Calculated properties

free-standing (110) slab of tetragonal (P42/nmc) Hf₀.₅Zr₀.₅O₂ with 6 cation layers, 1 NH-for-O substitution(s) per 26 Å² surface cell on each side, layer-by-layer Hf/Zr ordering, indices of the 3.6 × 3.6 × 5.2 Å bulk cell | one-shot HSE06 on r²SCAN+rVV10 orbitals and geometries (remark: not checked against measurements; the bare film is only metastable; it may have no barrier to the lower form; only metastable) | total-energy change per substitution of NH for O on the bare film, with uptake of NH₃ and release of H₂O (negative when energetically favoured) 0.826 eV
freestanding (011)-oriented ZrO₂ thin film 8 cation layers thick, cut from the ferroelectric orthorhombic Pca2_1 phase, polar axis c, with 1 × (O added as a peroxide) on each face per 38 Å² cell, faces named by its polarization as cut | LDA on r²SCAN+rVV10 geometries (remark: not checked against measurements; the film left that phase as it relaxed, and what it became depends on the search; the bare film is only metastable) | oxygen adsorption energy E_ads per adatom in the peroxo configuration, with respect to the clean film and O₂ (exothermic if negative) -1.136 eV
freestanding (100)-oriented HfO₂ thin film 6 cation layers thick, cut from the ferroelectric orthorhombic Pca2_1 phase, c as the polar axis, uptake of 2 HF per surface in a 25 Å² cell | one-shot HSE06 on r²SCAN+rVV10 orbitals and geometries (remark: not checked against measurements; the bare film is only metastable) | [E(slab + n HF) − E(bare slab) − n E(HF)]/n -1.848 eV